lithium borocarbide (LiBC) [P$\bar{6}$m2, #187], (0001) surface by r²SCAN -> specific surface energy 1.18 J/m²
CeCo2P2 [P4/nmm] by r²SCAN (remark: the magnetic order is undecided) -> highest magnetic moment on any atom 0.98 μB, μ_0M_s 0.00 T, absolute spin polarisation at the Fermi level 0.00 %, energy gain of the FM state over the most stable alternative spin configuration -2 meV per magnetic atom
zinc-blende beryllium sulphide (110) by r²SCAN -> specific surface energy 0.71 J/m²
Ta$_{4}$Co$_{3}$Au$_{2}$ [I4/mmm, #139] by r²SCAN -> E$_{form}$ -0.06 eV/atom
Zr$_{7}$WB$_{16}$ [P6/mmm, #191] by r²SCAN -> E$_{form}$ -0.94 eV/atom
SnV2I6 [P-31m], (11-22) surface by r2SCAN+rVV10 -> specific surface energy 0.31 J/m²
Hf5MoN6 [C2/m] by r²SCAN -> ρ 13.04 g/cc, signed distance to the hull of all other phases (positive above) 105 meV/atom, atomization energy per atom 7.16 eV/atom, density of states at the Fermi level 0.37 per eV per atom
ordered HgTe$_{0.5}$Se$_{0.5}$ [R3m, #160] by r2SCAN+rVV10 -> ρ 7.92 g/cc, signed distance to the hull of all other phases (positive above) 28 meV/atom, atomization energy per atom 1.85 eV/atom, density of states at the Fermi level 0.02 per eV per atom
Zr$_{4}$NbGe$_{3}$ (112) [I4/mcm, #140] by r²SCAN -> specific surface energy 1.99 J/m²
NiAs-type PtPb (11$\bar{2}$0) by r²SCAN -> specific surface energy 0.81 J/m²
Ru2Ir3B3 [Amm2] by r²SCAN -> ρ 14.35 g/cc, signed distance to the hull of all other phases (positive above) 91 meV/atom, atomization energy per atom 6.72 eV/atom, density of states at the Fermi level 0.52 per eV per atom
NaMg$_{2}$Zr$_{3}$ [P$\bar{6}$m2, #187] by r2SCAN+rVV10 -> atomic volume 24.1 Å³/atom